DFT results

1. Ia-3 phase of In₂O₃ with molybdenum incorporated at 1.56% of its indium sites (4.8×10²⁰ dopants per cm³), periodic array of neutral dopants, site beside 6 O, at the undoped r2SCAN lattice, site symmetry -3, no spin-orbit coupling: r²SCAN (remark: not checked against measurements; another form is close in energy, and other methods may prefer it; dopant states pin the Fermi level, so the carrier count is an estimate) mean energy of the majority-spin Mo d level in the conduction band above the valence band edge 2.08 eV, majority-spin conduction-band Mo d level, bottom relative to E_VBM 1.90 eV, top of the molybdenum d level, majority spin, in the conduction band, above the valence band edge 2.17 eV, majority-channel occupation of the conduction-band Mo d level 87 %, Mo character of the majority spin Mo d-derived conduction-band level 75 %
2. α-Ga2O3 (R-3c) with Mo on 3.12% of the Ga sites (1.3×10²¹ cm⁻³), periodic array of neutral dopants, at the undoped r2SCAN lattice, no spin-orbit coupling: HSE06 on r²SCAN geometries (remark: not checked against measurements) mean energy of the majority-spin Mo d level in the conduction band above the valence band edge 8.12 eV, majority-spin conduction-band Mo d level, bottom relative to E_VBM 8.03 eV, top of the molybdenum d level, majority spin, in the conduction band, above the valence band edge 8.20 eV, majority-channel occupation of the conduction-band Mo d level 0.0 %, Mo character of the majority spin Mo d-derived conduction-band level 34 %